Calculated properties

Task: estimate the PBEsol result for FePtNi6 in Pmm2, #25 ((001)-plane biaxial strain: +1%).
Answer: electronic density of states near the Fermi level (within about 0.2 eV) 1.281 states/eV per atom, spin polarization around the Fermi energy -69.56 %, maximum local spin moment 2.871 μB, E_strain 2.516 meV/atom and average in-plane normal stress (+ tensile, − compressive) 3.512 GPa

Task: estimate the optB88-vdW result for TaInSe2 in P-6m2, #187.
Answer: electronic density of states near the Fermi level (within about 0.2 eV) 0.444 states/eV per atom and ⟨v_F⟩ 4.471 10⁵ m/s

Task: estimate the vdW-DF-cx result for PbSiCSn in R3m, #160 (constrained to the GeSiCSn lattice).
Answer: electronic density of states near the Fermi level (within about 0.2 eV) 0.332 states/eV per atom and ⟨v_F⟩ 9.352 10⁵ m/s

Q: What does r2SCAN+rVV10 give for D023 ZrAl3 in I4/mmm (at 5 GPa)?
A: The electronic density of states near the Fermi level (within about 0.2 eV) is 0.247 states/eV per atom.